{"compound": "LaRu3As2", "space_group": "P6/mmm, hexagonal", "system": "(0001) biaxial strain, ε = -0.8%", "method": "GGA-PBEsol", "density of states within about 0.2 eV of the Fermi energy [states/eV per atom]": 0.654, "⟨σ∥⟩ (tension positive) [GPa]": -2.214}
{"compound": "Ag6O2ClBr", "space_group": "P4/mmm, tetragonal", "method": "PBE+D3(BJ)", "remark": "doubtful", "density of states within about 0.2 eV of the Fermi energy [states/eV per atom]": 0.151}
{"compound": "Au3Ag2In2Si3", "space_group": "Pm, monoclinic", "method": "WC", "density of states within about 0.2 eV of the Fermi energy [states/eV per atom]": 0.343}
{"compound": "AlNbTe2", "space_group": "P-3m1", "method": "GGA-PBE", "density of states within about 0.2 eV of the Fermi energy [states/eV per atom]": 0.387, "Fermi-surface average of vF [10⁵ m/s]": 3.737}